First-principles data

Compound, Symmetry, Case, Method, Remark, Workfunction [eV]
OsBiSe, P21/c, "(001) surface, 12.0 Å film", hybrid DFT (HSE06), doubtful, 4.6
PdSn4 intermetallic, "P4/nbm, #125", "(100) surface plane, thickness t = 12.9 Å", rev-vdW-DF2, -, 4.3
yttrium manganese iron germanide YMnFeGe2, -, "(100)-cut slab, ~8 Å thick, outermost Mn replaced by Re", hybrid DFT (HSE06), doubtful, 4.1
strontium platinum antimonide SrPtSb, "P-6m2, #187", "(11-20) surface plane, thickness t = 9.0 Å", r²SCAN+SOC, -, 3.8